Computed values

artroeite (H2PbAlO2F3)
functional: HISS
theoretical maximum gap around the Fermi energy: 6.478 eV
theoretical energy separation between the highest filled and lowest empty states: 6.478 eV

GeBi4Se7 (P-3m1), Sn-on-Bi substitution (site 2 of 2), 1 out of 12
functional: vdW-DF2
remark: doubtful: the moment doesn't fit the electron count, so bands are partly filled on this k-mesh
theoretical maximum gap around the Fermi energy: 0.285 eV
theoretical energy separation between the highest filled and lowest empty states: 0.000 eV

Cs2CaCd2O4 (C2/m), Se-on-O substitution (6-fold site), 1 out of 12
functional: HSE
theoretical maximum gap around the Fermi energy: 2.441 eV
theoretical energy separation between the highest filled and lowest empty states: 2.441 eV

LuSbI6 (C2), Br-on-I substitution (site 3 of 3), 1 out of 24
functional: rVV10
theoretical maximum gap around the Fermi energy: 2.183 eV
theoretical energy separation between the highest filled and lowest empty states: 2.183 eV

BaMo6Te6 (P-6), neutral Te-on-Mo antisite (site 1 of 2), 26-atom cell
functional: HISS
theoretical maximum gap around the Fermi energy: 0.434 eV
theoretical energy separation between the highest filled and lowest empty states: 0.434 eV

Cs2LiCoC6N6 (Fm-3m), neutral N-on-C antisite defect, 32-site supercell
functional: HISS
theoretical maximum gap around the Fermi energy: 3.990 eV
theoretical energy separation between the highest filled and lowest empty states: 3.990 eV
M_tot per cell: 1 Bohr magnetons
largest local magnetic moment (spin contribution): 0.772 Bohr magnetons

Mo3Se4 (R-3)
functional: mBEEF
theoretical maximum gap around the Fermi energy: 1.315 eV
theoretical energy separation between the highest filled and lowest empty states: 0.039 eV
expt.: band gap = 0 eV (Chevrel phase, a metal, no gap)

MgZn3Si2O8 (Imm2), Au-on-Mg substitution, 1 out of 4
functional: r²SCAN+D3(BJ)
theoretical maximum gap around the Fermi energy: 2.428 eV
theoretical energy separation between the highest filled and lowest empty states: 0.188 eV

hexagonal InGaO3 (P63/mmc), Te-on-Ga substitution, x_Te = 12.5%
functional: HSE
remark: doubtful: the k-mesh, or the interpolation on it, may be too coarse
theoretical maximum gap around the Fermi energy: 2.097 eV
M_tot per cell: 0.500 Bohr magnetons
largest local magnetic moment (spin contribution): 0.208 Bohr magnetons
expt.: undoped InGaO3 (β-Ga2O3 type, C2/m): band gap = 3.3 eV (approximate)

titanite-type CaGe2O5 (C2/c)
functional: HSE
theoretical maximum gap around the Fermi energy: 4.567 eV
theoretical energy separation between the highest filled and lowest empty states: 4.567 eV

chalcopyrite ZnGeAs2 (I-42d), Br-on-As substitution, 1 out of 16
functional: LDA
theoretical maximum gap around the Fermi energy: 0.207 eV
theoretical energy separation between the highest filled and lowest empty states: 0.207 eV
expt.: undoped ZnGeAs2 (chalcopyrite, I-42d): band gap = 1.15 eV (at Γ)

W2MoS5Te (P3m1)
functional: LDA
theoretical maximum gap around the Fermi energy: 0.290 eV
theoretical energy separation between the highest filled and lowest empty states: 0.290 eV